Calculated properties

R-phase BiFeO3 / HSE06 / theoretical direct gap Eg^dir: 3.57 eV / density ρ: 8.28 g/cc / signed distance to the hull of all other phases (positive above): 25 meV/atom; vs experiment: density 8.38 g/cm³ (bulk)
BrF5 [Cmc21] / HSE06 / theoretical direct gap Eg^dir: 5.40 eV